Simulation summary

At the DFT (r2SCAN) level, PtRu2La5 in I4/mcm shows a wavelength of the reflectance dip of 410 nm and a dip reflectance of 52 %.

According to DFT (r2SCAN), NiTaSi in P21/m has an intensity reflection coefficient at 450 nm of 49 %, an intensity reflection coefficient at 550 nm of 50 %, an intensity reflection coefficient at 633 nm of 50 % and an intensity reflection coefficient at 650 nm of 50 %.

At the r2SCAN+rVV10 level, MgCa2SbAs in Cmc21 shows a conduction-band effective mass of 0.35 m_0.

According to DFT (r2SCAN), ZrIrPdGa in I-4m2 has a gallium 4s occupation number per atom of 1.2, an occupied Ga 4s band centre relative to EF of -7.41 eV, a gallium 4p occupation number per atom of 2.4 and an occupied Ga 4p band centre relative to EF of -3.76 eV.